When Cu2Al3 (P-3m1) (+2% uniaxial strain along [11-20]) is calculated with TM, the volume is 14 Å3/atom. We ran HSE12 on NbRh2Hg (I4/mmm, no. 139) (biaxially strained by +2% in the (001) plane) and found that its volume is 16 Å3/atom.